FeCuBaS$_3$ [C222$_1$, orthorhombic], transition: Néel by r2SCAN fit to orders, mean field => MFA antiferromagnetic transition temperature T_N by energy-mapping analysis 1032 K
alpha-MnTe [P63/mmc], transition: Néel by r2SCAN+rVV10 fit to orders, mean field => MFA antiferromagnetic transition temperature T_N by energy-mapping analysis 553 K
Mn$_2$SrO$_4$ [Ama2, orthorhombic], transition: Néel by r2SCAN+U+rVV10 fit to orders, mean field => MFA antiferromagnetic transition temperature T_N by energy-mapping analysis 129 K
MnLiAs [P4/nmm, tetragonal], transition: Néel by r2SCAN fit to orders, mean field => MFA antiferromagnetic transition temperature T_N by energy-mapping analysis 1319 K
rutile FeF$_2$, transition: Néel by r2SCAN+U fit to orders, mean field => MFA antiferromagnetic transition temperature T_N by energy-mapping analysis 76 K
Mg3NiO4 [Pm-3m], transition: Néel by r2SCAN+rVV10 fit to orders, mean field => MFA antiferromagnetic transition temperature T_N by energy-mapping analysis 763 K
VLiPO$_4$ [Cmcm, orthorhombic], transition: Néel by r2SCAN+U fit to orders, mean field => MFA antiferromagnetic transition temperature T_N by energy-mapping analysis 366 K
MnNiTl$_2$Cl$_6$ [P4/mbm, tetragonal], transition: Néel by r2SCAN+U fit to orders, mean field => MFA antiferromagnetic transition temperature T_N by energy-mapping analysis 371 K
VOF$_2$ [P4/nmm, tetragonal], transition: Néel by r2SCAN+U fit to orders, mean field => MFA antiferromagnetic transition temperature T_N by energy-mapping analysis 99 K
FeMn$_2$Cl$_6$ [P4$_2$/mnm, tetragonal], transition: Néel by r2SCAN+U fit to orders => MFA antiferromagnetic transition temperature T_N by energy-mapping analysis 122 K, Curie–Weiss temperature Θ$_{CW}$ from exchange parameters fitted to magnetic orderings -119 K, magnon bandwidth W from a fit to the energies of magnetic configurations 16 meV, magnon velocity from energy mapping 5.7 km s⁻¹
Rb2NiMnCl6 [P4/mmm], transition: Néel by r2SCAN+U+rVV10 fit to orders, mean field => MFA antiferromagnetic transition temperature T_N by energy-mapping analysis 345 K
FeMnO$_3$ [Cc, monoclinic], transition: Néel by r2SCAN+U fit to orders => MFA antiferromagnetic transition temperature T_N by energy-mapping analysis 660 K, Curie–Weiss temperature Θ$_{CW}$ from exchange parameters fitted to magnetic orderings -700 K, magnon bandwidth W from a fit to the energies of magnetic configurations 84 meV, magnon velocity from energy mapping 5.3 km s⁻¹